{"formula": "KCdP", "sg": "P-6m2, no. 187", "xc": "LDA (VWN)", "calculated energy gap [eV]": 0.00}